Simulation summary

Task: estimate the HSE06 result for a neutral Au-on-Sc antisite in MgScAu4Al2 (space group R-3m) (vs. pure elements, 32 atoms/cell) (remark: doubtful: it includes the strain energy of another functional's geometry).
Answer: formation enthalpy 2.18 eV

Q: What does SevenNet-0 (machine-learned potential) give for ZrTa3Pt2Ge4 (space group Cm)?
A: The ΔEf is -0.44 eV atom⁻¹.